Calculations on Ca₂Cu₃Si in #166 with PET-MAD-S 1.6 (machine-learned potential) yield a C44 of 29.16 GPa, a Poisson's ratio (Voigt–Reuss–Hill average) of 0.283, a longitudinal wave velocity of the polycrystalline aggregate of 5.008 km/s, a transverse wave speed c_T in a polycrystalline solid of 2.755 km/s and a Debye temperature derived from elastic moduli of 355.2 K.